Crystal & Symmetry & Theory & Result \\
\hline
Ba4Au2CuAgAs4 & Imm2 & optB86b-vdW & density of states within about 0.4 eV of the Fermi level 0.163 states/eV per atom \\
ordered Ga$_{0.2}$Al$_{0.8}$N & #87 & PBEsol & calculated smallest direct gap 3.702 eV \\